a-InGaZnO₄ (cooling rate 270 K/ps), O atom (bonded to 1 In, 1 Ga and 1 Zn; to 1 In, 2 Ga and 1 Zn without the defect; 3.89 Å from the defect) at interstitial H (charge -1; as a hydroxyl; nearest metals Zn at 2.6 Å, In at 2.6 Å, In at 2.7 Å, Ga at 3.0 Å and In at 3.4 Å); DFT (r2SCAN) (remark: such values missed their lab check; a learned potential made the glass; metals trap two of the electrons, and in HSE06 such forms are almost never as stable as charge +1; the sign means little, as η is near 1); quadrupole coupling C_Q of ¹⁷O: -3.99 MHz; field-gradient asymmetry η: 0.94